Simulation summary

Within r²SCAN, a S substitutional on N in Si₂CN₄ (space group Aea2) (lattice site of multiplicity 8 and Wyckoff letter b, bonded to 1 C, bond lengths averaging 1.21 Å) is found to have a d_min(S–C), q = -1 of 1.81 Å and an off-center displacement of S (charge state -1) of 0.43 Å.